{"compound": "low-cristobalite SiO2(101) (single-silanol coverage: 4.9 nm⁻²)", "system": "band of the Si-O stretch of OH bonded to Hf and Si (one mode per cell) at the reacting site after the step O-H* + HfCl4 → O-HfCl3* + HCl, lateral cell size 1.6 nm²", "method": "r²SCAN+rVV10", "remark": "such values missed their lab check in r2SCAN+rVV10; the product may have lower forms; less sure, as it couples to atoms that were held", "harmonic wavenumber [cm-1]": 829, "harmonic wavenumber with D in place of H [cm-1]": 809}